Computed values

DD-r2SCAN gives Ir on Hf's site in monoclinic HfO2 (P21/c) (net spin 1 μB at charge -4 and 0 μB at charge -5, in a metastable form at charge -5) (remark: one charge is never the lowest (negative U); an unsure charge correction; such values missed their lab check) a lattice relaxation energy in charge state -4, starting from the relaxed structure of charge state -5 of 1.37 eV, a Huang–Rhys factor for lattice relaxation after the charge-state change -5 → -4, evaluated in charge state -4 of 55, an effective phonon energy ħΩ in charge state -4, along the -4/-5 configuration coordinate of 21 meV, a lattice relaxation energy in charge state -5, starting from the relaxed structure of charge state -4 of 1.29 eV, a Huang–Rhys factor for lattice relaxation after the charge-state change -4 → -5, evaluated in charge state -5 of 51 and an effective phonon energy ħΩ in charge state -5, along the -4/-5 configuration coordinate of 21 meV. DD-r2SCAN predicts that S at the O position (SO) in InGaZnO4 (indium gallium zinc oxide) (#10) (ordered cation arrangement, O site bonded to 3 In and 1 Zn at 2.12 Å on average, net magnetization 0 μB (q = +4), 1 μB (q = +3)) (remark: it has rearranged away from the named sites; one charge is never the lowest (negative U); an unsure charge correction; such values missed their lab check) has a lattice relaxation energy in charge state +4, starting from the relaxed structure of charge state +3 of 2.93 eV, a Huang–Rhys factor for lattice relaxation after the charge-state change +3 → +4, evaluated in charge state +4 of 64, an effective phonon energy ħΩ in charge state +4, along the +4/+3 configuration coordinate of 44 meV and an effective phonon energy ħΩ in charge state +3, along the +4/+3 configuration coordinate of 22 meV. HISS gives Y at the Al position next to an Al vacancy (YAl–VAl) in wurtzite aluminium nitride (μ_tot(q = +1) = 2 μB, μ_tot(q = 0) = 3 μB, q = 0 in a metastable atomic configuration) (remark: the same atoms are lower as another defect; a lower electronic state was found; such values missed their lab check) a lattice relaxation energy in charge state +1, starting from the relaxed structure of charge state 0 of 1.31 eV, a Huang–Rhys factor for lattice relaxation after the charge-state change 0 → +1, evaluated in charge state +1 of 27, an effective phonon energy ħΩ in charge state +1, along the +1/0 configuration coordinate of 45 meV, a lattice relaxation energy in charge state 0, starting from the relaxed structure of charge state +1 of 1.29 eV, a Huang–Rhys factor for lattice relaxation after the charge-state change +1 → 0, evaluated in charge state 0 of 25 and an effective phonon energy ħΩ in charge state 0, along the +1/0 configuration coordinate of 47 meV. DD-r2SCAN predicts that a monovacancy (VSi) in elemental silicon-I (total magnetization (μB): 1 for q = +1, 0 for q = 0) (remark: the spin is unsure; a lower electronic state was found; may be wrong, to judge by measurements; from an extrapolated curve; such values missed their lab check) has a lattice relaxation energy in charge state +1, starting from the relaxed structure of charge state 0 of 0.34 eV and a Huang–Rhys factor for lattice relaxation after the charge-state change 0 → +1, evaluated in charge state +1 of 23. HISS gives Sb on Si's site in beta-Si3N4 (P63/m) (net spin 1 μB at charge -2 and 0 μB at charge -3) (remark: it has rearranged away from the named sites; such values missed their lab check) a lattice relaxation energy in charge state -2, starting from the relaxed structure of charge state -3 of 1.62 eV and a lattice relaxation energy in charge state -3, starting from the relaxed structure of charge state -2 of 1.17 eV. r2SCAN predicts that a Si vacancy next to a Si vacancy (VSi–VSi) in 4H-carborundum (on hexagonal and quasi-cubic Si lattice sites, respectively, total spin moment 6 μB in the -2 charge state and 5 μB in the -3 charge state, a metastable rather than ground state in the -2 and -3 charge states) (remark: the same atoms are lower as another defect; the pair isn't bound at some charges; such values missed their lab check) has a lattice relaxation energy in charge state -2, starting from the relaxed structure of charge state -3 of 0.27 eV, a Huang–Rhys factor for lattice relaxation after the charge-state change -3 → -2, evaluated in charge state -2 of 3.8, an effective phonon energy ħΩ in charge state -2, along the -2/-3 configuration coordinate of 60 meV, a lattice relaxation energy in charge state -3, starting from the relaxed structure of charge state -2 of 0.24 eV, a Huang–Rhys factor for lattice relaxation after the charge-state change -2 → -3, evaluated in charge state -3 of 3.1 and an effective phonon energy ħΩ in charge state -3, along the -2/-3 configuration coordinate of 61 meV. r2SCAN predicts that Ir at the Si position (IrSi) in alpha-quartz silicon(IV) oxide (μ_tot(q = +1) = 2 μB, μ_tot(q = 0) = 3 μB, q = +1 in a metastable atomic configuration) (remark: such values missed their lab check) has a lattice relaxation energy in charge state +1, starting from the relaxed structure of charge state 0 of 1.05 eV, a Huang–Rhys factor for lattice relaxation after the charge-state change 0 → +1, evaluated in charge state +1 of 39, an effective phonon energy ħΩ in charge state +1, along the +1/0 configuration coordinate of 20 meV, a lattice relaxation energy in charge state 0, starting from the relaxed structure of charge state +1 of 1.14 eV, a Huang–Rhys factor for lattice relaxation after the charge-state change +1 → 0, evaluated in charge state 0 of 38 and an effective phonon energy ħΩ in charge state 0, along the +1/0 configuration coordinate of 23 meV. HSE06 gives interstitial Ga in β-Ga2O3 (C2/m) (net spin 1 μB at charge +2 and 0 μB at charge +1) (remark: one charge is never the lowest (negative U); such values missed their lab check) a lattice relaxation energy in charge state +2, starting from the relaxed structure of charge state +1 of 1.29 eV, a Huang–Rhys factor for lattice relaxation after the charge-state change +1 → +2, evaluated in charge state +2 of 35, an effective phonon energy ħΩ in charge state +2, along the +2/+1 configuration coordinate of 32 meV and an effective phonon energy ħΩ in charge state +1, along the +2/+1 configuration coordinate of 34 meV. HISS predicts that Ir at the Al position (IrAl) in α-aluminum(III) oxide (#167) (total magnetization (μB): 3 for q = +3, 2 for q = +2) (remark: such values missed their lab check) has a lattice relaxation energy in charge state +3, starting from the relaxed structure of charge state +2 of 1.04 eV, a Huang–Rhys factor for lattice relaxation after the charge-state change +2 → +3, evaluated in charge state +3 of 13, an effective phonon energy ħΩ in charge state +3, along the +3/+2 configuration coordinate of 70 meV, a lattice relaxation energy in charge state +2, starting from the relaxed structure of charge state +3 of 1.07 eV, a Huang–Rhys factor for lattice relaxation after the charge-state change +3 → +2, evaluated in charge state +2 of 13 and an effective phonon energy ħΩ in charge state +2, along the +3/+2 configuration coordinate of 71 meV.